When a single Al adatom at an Co-substituted B-type step of Al(111), with every second edge atom replaced by Co is calculated with r2SCAN+rVV10 (remark: this method missed its lab check on barriers; the adatom is metastable, as it's lower once it enters or rearranges the surface; the adatom is partly embedded, or the surface buckles under it; the slab's magnetism may be an artefact; the clean slab's structure differs between functionals; the added element's arrangement is assumed), the step-edge diffusion barrier (hopping along the step's foot) is 0.912 eV.
When Au/Ru(0001) (single adatom, B step, triangular microfacet) is calculated with r2SCAN+rVV10 (remark: this method missed its lab check on barriers; the slab's magnetism may be an artefact), the step-edge diffusion barrier (hopping along the step's foot) is 0.489 eV.
When an isolated Sb adatom at a close-packed step edge of Nb(110) is calculated with r2SCAN+rVV10 (remark: this method missed its lab check on barriers; the slab's magnetism may be an artefact), the step-edge diffusion barrier (hopping along the step's foot) is 0.604 eV.
When a single Ta adatom at an A step (with a square microfacet) of Zr(0001) is calculated with PBEsol (remark: the same calculation in r2SCAN+rVV10 missed its lab check on barriers; the adatom is metastable, as it's lower once it enters or rearranges the surface; it may sink or react before it hops), the step-edge diffusion barrier (hopping along the step's foot) is 0.496 eV.